| Crystal | Symmetry | Case | Method | Remark | Result |
|---|---|---|---|---|---|
| 4H-SiC | P6$_{3}$mc | P$_{\mathrm{Si}}$–F$_{\mathrm{i}}$, in its lowest form at each charge | DD-r2SCAN | the pair may not be bound; its two charges lie on unlike sites or axes; not checked against measurements | (2+/0) thermodynamic transition level above the valence band edge 0.64 eV; pressure derivative of the (+2/0) level position above the valence-band maximum -4 meV/GPa; shift per unit pressure of the (+2/0) trap depth measured from the conduction band edge, E$_{C}$ − E$_{T}$ 7 meV/GPa |
| La on W's site in free-standing monolayer 2H-WS2 | - | - | r2SCAN+rVV10 | such values missed their lab check | (-/2-) thermodynamic transition level above the valence band edge 1.90 eV; (-/2-) thermodynamic transition level below the conduction band edge 0.07 eV; (-1/-2) charge transition level relative to the vacuum level -4.05 eV |
| hafnium atom replacing molybdenum next to a missing selenium atom in a free-standing 2H-MoSe$_{2}$ monolayer | - | - | HSE06 | such values missed their lab check | (+/0) thermodynamic transition level above the valence band edge -0.07 eV; (+/0) thermodynamic transition level below the conduction band edge 2.05 eV; (+1/0) charge transition level relative to the vacuum level -5.80 eV; (0/-) thermodynamic transition level above the valence band edge 0.75 eV; (0/-) thermodynamic transition level below the conduction band edge 1.23 eV; (0/-1) charge transition level relative to the vacuum level -4.97 eV |
| As$_{2}$Se$_{3}$ | C2/m | P$_{\mathrm{As}}$, on the 4i site with 3 Se neighbours at a mean 2.47 Å | DD-RSH-CAM | a charge may not be stable; the carriers may be the host's own; this method missed its lab check | (2-/4-) thermodynamic transition level above the valence band edge 0.91 eV; (2-/4-) thermodynamic transition level below the conduction band edge 0.03 eV |
| Zn_Sn point defect in suspended monolayer 1T-SnS$_{2}$ | - | - | dielectric-dependent range-separated hybrid r2SCAN | such values missed their lab check | (0/2-) thermodynamic transition level above the valence band edge 2.40 eV; (0/2-) thermodynamic transition level below the conduction band edge 1.19 eV; (0/-2) charge transition level relative to the vacuum level -5.63 eV |
| N_O in a-InGaZnO$_{4}$ (cooling rate 270 K/ps) | - | at an O site originally bonded to Ga at 1.84 Å, Zn at 1.98 Å, Zn at 2.15 Å, In at 2.20 Å | r2SCAN | a learned potential made the glass; not checked against measurements, and a related check on crystals missed; one site in one model | (+/-) thermodynamic transition level above the valence band edge 0.48 eV |
| Zn_Sn substitutional impurity in free-standing monolayer SnS with a puckered honeycomb lattice | - | - | rev-vdW-DF2 | an unsure charge correction; such values missed their lab check | (2+/0) thermodynamic transition level above the valence band edge -0.30 eV; (2+/0) thermodynamic transition level below the conduction band edge 1.80 eV; (+2/0) charge transition level relative to the vacuum level -5.09 eV |
| wurtzite ZnO | P63mc | Bi on Zn's site, in its lowest form at each charge | HSEsol | not checked against measurements | (3+/2+) thermodynamic transition level above the valence band edge 0.01 eV; pressure derivative of the (+3/+2) level position above the valence-band maximum -35 meV/GPa; shift per unit pressure of the (+3/+2) trap depth measured from the conduction band edge, E$_{C}$ − E$_{T}$ 50 meV/GPa |
| zinc-blende ZnSe | F-43m | Ru$_{\mathrm{i}}$ | HSE06 | a lower state may be missing; less sure for a partly filled d or f shell; the host's gap may be too narrow; this method missed its lab check | (2+/+) thermodynamic transition level above the valence band edge 0.87 eV; (2+/+) thermodynamic transition level below the conduction band edge 1.55 eV; (+/0) thermodynamic transition level above the valence band edge 1.60 eV; (+/0) thermodynamic transition level below the conduction band edge 0.83 eV |
| wurtzite AlN | P63mc | N on Al's site, net spin 2 μB at charge -2 and 1 μB at charge -3, in a metastable form at charge -3 | HSE06 | - | (2-/3-) thermodynamic transition level above the valence band edge 4.12 eV; (2-/3-) thermodynamic transition level below the conduction band edge 1.48 eV |
| baddeleyite (ZrO$_{2}$) | - | Pd$_{\mathrm{Zr}}$ | r2SCAN with HSE06 band edges | less sure for a partly filled d or f shell; an unsure finite-size correction; the host's gap may be too narrow | (3-/4-) thermodynamic transition level above the valence band edge 4.68 eV; (3-/4-) thermodynamic transition level below the conduction band edge 0.53 eV |
| C | Fd-3m | interstitial Co | r2SCAN with HSE06 band edges | a lower state may be missing; less sure for a partly filled d or f shell; the host's gap may be too narrow | (+/0) thermodynamic transition level above the valence band edge 1.71 eV; (+/0) thermodynamic transition level below the conduction band edge 3.59 eV; (0/-) thermodynamic transition level above the valence band edge 3.06 eV; (0/-) thermodynamic transition level below the conduction band edge 2.24 eV |
| β-Si$_{3}$N$_{4}$ | - | Si$_{\mathrm{N}}$–V$_{\mathrm{N}}$, in its lowest form at each charge | HSE06 | its two charges lie on unlike sites or axes; not checked against measurements | (0/2-) thermodynamic transition level above the valence band edge 3.62 eV; pressure derivative of the (0/-2) level position above the valence-band maximum -4 meV/GPa; shift per unit pressure of the (0/-2) trap depth measured from the conduction band edge, E$_{C}$ − E$_{T}$ 17 meV/GPa |
| HfZrO$_{4}$ | P-1 | As$_{\mathrm{O}}$, an ordered alloy, on the 2i site with 1 Hf + 2 Zr + 1 O neighbours at a mean 2.20 Å | G₀W₀@r2SCAN + r2SCAN relaxation energies | an unsure finite-size correction; the host's gap may be too narrow; not converged with the cell's size; not checked against measurements | (5+/3+) thermodynamic transition level above the valence band edge 1.91 eV |
| Ni_Hf point defect in suspended monolayer 1T-HfS$_{2}$ | - | - | rev-vdW-DF2 | such values missed their lab check | (0/-) thermodynamic transition level above the valence band edge 0.77 eV; (0/-) thermodynamic transition level below the conduction band edge 0.45 eV; (0/-1) charge transition level relative to the vacuum level -5.75 eV; (-/2-) thermodynamic transition level above the valence band edge 1.34 eV; (-/2-) thermodynamic transition level below the conduction band edge -0.12 eV; (-1/-2) charge transition level relative to the vacuum level -5.18 eV |
| MgO | Fm-3m | F on O's site next to F on O's site, in its lowest form at each charge | HSE06 | the pair may not be bound; not checked against measurements | (2+/0) thermodynamic transition level above the valence band edge 6.00 eV; pressure derivative of the (+2/0) level position above the valence-band maximum 33 meV/GPa; shift per unit pressure of the (+2/0) trap depth measured from the conduction band edge, E$_{C}$ − E$_{T}$ 32 meV/GPa |
| Ga on Se's site in free-standing monolayer GaSe | - | - | dielectric-dependent range-separated hybrid r2SCAN | the defect holds the carrier little better than the perfect sheet does; such values missed their lab check | (2+/+) thermodynamic transition level above the valence band edge 0.04 eV; (2+/+) thermodynamic transition level below the conduction band edge 3.70 eV; (+2/+1) charge transition level relative to the vacuum level -6.76 eV |
| S on Se's site in free-standing monolayer 1T-SnSe2 | - | - | r2SCAN+rVV10 + spin-orbit coupling | such values missed their lab check | (2+/0) thermodynamic transition level above the valence band edge -0.48 eV; (2+/0) thermodynamic transition level below the conduction band edge 1.55 eV; (+2/0) charge transition level relative to the vacuum level -6.77 eV |
| Os_Mo in free-standing monolayer 2H-MoTe$_{2}$ | - | - | dielectric-dependent range-separated hybrid r2SCAN | such values missed their lab check | (2+/+) thermodynamic transition level above the valence band edge 0.11 eV; (2+/+) thermodynamic transition level below the conduction band edge 1.79 eV; (+2/+1) charge transition level relative to the vacuum level -5.29 eV; (+/0) thermodynamic transition level above the valence band edge 0.75 eV; (+/0) thermodynamic transition level below the conduction band edge 1.15 eV; (+1/0) charge transition level relative to the vacuum level -4.65 eV |
| wurtzite GaN | - | Rh$_{\mathrm{i}}$, net spin 1 μB at charge +2 and 2 μB at charge +1 | HSE06 | - | (2+/+) thermodynamic transition level above the valence band edge 1.48 eV; (2+/+) thermodynamic transition level below the conduction band edge 1.73 eV |
| H adsorbed on free-standing monolayer 1T-ZrSe$_{2}$ | - | - | r2SCAN+rVV10 | a shallow level, mostly set by the cell's size; depends on the cell's size; such values missed their lab check | (+/0) thermodynamic transition level above the valence band edge 0.66 eV; (+/0) thermodynamic transition level below the conduction band edge 0.18 eV; (+1/0) charge transition level relative to the vacuum level -5.33 eV |
| bixbyite In$_{2}$O$_{3}$ | Ia-3 | Si$_{\mathrm{In}}$, on the 8a site with 6 O neighbours at a mean 2.18 Å | DD-RSH-CAM + a hydrogenic model with r2SCAN's band mass | the host's gap may be too wide; this method missed its lab check | (+/0) thermodynamic transition level above the valence band edge 3.65 eV; (+/0) thermodynamic transition level below the conduction band edge 0.03 eV |
| α-quartz SiO$_{2}$ | - | As$_{\mathrm{O}}$ | G₀W₀@r2SCAN + r2SCAN relaxation energies | an unsure finite-size correction; the host's gap may be too narrow; not converged with the cell's size; not checked against measurements | (3+/2+) thermodynamic transition level above the valence band edge 2.10 eV; (2+/+) thermodynamic transition level above the valence band edge 3.02 eV |
| Os_W in free-standing monolayer 2H-WSe$_{2}$ | - | - | rev-vdW-DF2 | such values missed their lab check | (0/-) thermodynamic transition level above the valence band edge 1.69 eV; (0/-) thermodynamic transition level below the conduction band edge -0.09 eV; (0/-1) charge transition level relative to the vacuum level -3.62 eV |